* VOTe (Pmmn): r²SCAN+rVV10 states at the Fermi level per eV per atom of its element (V 3d) 0.44, states at the Fermi level per eV per atom of its element (O 2p) 0.039, states at the Fermi level per eV per atom of its element (Te 5s) 0.018, states at the Fermi level per eV per atom of its element (Te 5p) 0.41
* rubidium mercury oxide (Rb6HgO2) (P-31m): DFT-HSE06 calculated band gap 0.00 eV
* lithium uranium oxide (Li7UO6) (R3): r²SCAN+U shifted to the HSE06 gap refractive index at 589 nm (across c) 1.80, refractive index at 589 nm (along c) 1.85
* hafnium telluride (Hf3Te2) (I4/mmm): r²SCAN+rVV10 permittivity at 633 nm (ε1) 8.0, permittivity at 633 nm (ε2) 9.1
* Ba2Ta6O15(SeO3)2 (C2/m): DFT-r2SCAN elastic constant (C46) 16.0 GPa
* Li-Y-In compound Li2YIn (Fm-3m): DFT-r2SCAN mean Bader basin volume (Li) 3.7 Å³, mean Bader basin volume (Y) 21.3 Å³, mean Bader basin volume (In) 51.4 Å³
* cobalt chromium nitride (CoCrN2) (I-42d): DFT-r2SCAN field gradient Vzz (Co) 1.18 ×10²¹ V/m², field gradient's asymmetry (Co) 0.00, quadrupole coupling size (Co) 12.0 MHz, highest NQR line (Co) 2.58 MHz, field gradient Vzz (Cr) -1.45 ×10²¹ V/m², field gradient's asymmetry (Cr) 0.00
* zirconium vanadium germanide (ZrV6Ge6) (P6/mmm): DFT-r2SCAN mean Bader charge (Zr) 1.51 e, mean Bader charge (V) 0.68 e, mean Bader charge (Ge) -0.93 e